a-SiO2 (4.1 OH/nm²), band of the bend of OH bonded to Si (mixed with the Si-O stretch of OH bonded to Si; the 3rd highest in wavenumber of 3 such; one mode per cell) at the reacting site after the step O-H* + SiMe3(NC4H8) → O-SiMe2(NC4H8)* + CH4, simulation cell of 1.5 nm² by r2SCAN+rVV10 (remark: one small patch, and a learned potential made the glass; the product may have lower forms) => portion of the band attributable to the stated motion 61 %